HSE06 run on open-framework Si (Si24), F on a lattice site (site 2 of 3), 1 of 36 replaced finished: theoretical gap between filled and empty levels = 0.000 eV
vdW-DF2 run on ZnSb2Te [R3m] finished: theoretical gap between filled and empty levels = 0.113 eV
LC-ωPBE run on rhombohedral BaTiO₃ [R3m], Cr dopant on a Ti site, 25% Cr-doped finished: theoretical gap between filled and empty levels = 8.232 eV, net spin moment of the cell = 2 μB, largest spin moment on one atom = 1.661 μB
mTASK run on CoPS [Pmn2₁], neutral Co-on-S antisite, calculated in a cell of 24 atoms finished: theoretical gap between filled and empty levels = 0.000 eV